Computed values

[r2SCAN+rVV10] amorphous Zn2SiO4, reaction Zn-O + HF → Zn-F + H-O of one molecule with one Zn-O bond, at one 2.09 Å bond picked as typical, with the attacked Zn bonded to 4 O, and the leaving O to 1 Si and 3 Zn at angles of 89°, 104° and 121° to the bond, in the product (remark: a learned potential made the glass; other bonds change too; the molecule falls apart with no barrier): Bader effective charge of the Zn being attacked = 1.36 e, Bader charge of the leaving oxygen = -1.48 e, net Bader charge on the reacting molecule's F = -0.79 e, QTAIM charge of the transferred H atom = 0.66 e